DFT results

formula, system, method, result
transition state of the gas-phase protolysis Ti(CH3)2Cp2 + HI → Ti(CH3)Cp2I + CH4, step 1 of 2 along the singlet reaction coordinate, ωB97X-D3(BJ), H-C distance (bond that the reaction forms) 1.58 Å; H-C Mayer bond order (bond that the reaction forms) 0.23
"B(CH₃)₃ + CH₃OH → B(CH₃)₂(OCH₃) + CH₄ TS (protolysis, gas phase)", singlet-state reaction, ωB97X-D3(BJ), H-C distance (forming bond) 1.39 Å; H-C Mayer bond order (forming bond) 0.41
product complex of the gas-phase silylation TaCp(CO)4 + SiH4 → Ta(SiH3)(CO)4 + CpH, singlet spin state, ωB97X-D3(BJ), H-C distance (bond that the reaction forms) 1.10 Å; H-C Mayer bond order (bond that the reaction forms) 0.96
the transition state of the gas-phase protolysis ScCp2Cl + HI → ScCpClI + CpH, singlet path, ωB97X-D3(BJ), H-C distance (forming bond) 1.56 Å; H-C Mayer bond order (forming bond) 0.26
reactant complex of the gas-phase protolysis TaH3Cp2 + HCl → TaH3CpCl + CpH, singlet spin state, ωB97X-D3(BJ), H-C distance (bond that the reaction forms) 2.76 Å; H-C Mayer bond order (bond that the reaction forms) 0.00
pre-reaction complex of the gas-phase protolysis AlH(CH₃)F + HF → AlHF₂ + CH₄, singlet spin state, ωB97X-D3(BJ), H-C distance (bond that the reaction forms) 3.47 Å; H-C Mayer bond order (bond that the reaction forms) 0.00
transition state of the gas-phase protolysis Ni(CH2CHCH2)Cp + CH3CH2OH → Ni(CH2CHCH2)(CH3CH2O) + CpH, singlet-state reaction, ωB97X-D3(BJ), H-C distance (forming bond) 1.26 Å; H-C Mayer bond order (forming bond) 0.61
product complex of the gas-phase protolysis MnCp2 + HCl → MnCpCl + CpH, sextet, ωB97X-D3(BJ), H-C distance (bond that the reaction forms) 1.11 Å; H-C Mayer bond order (bond that the reaction forms) 0.91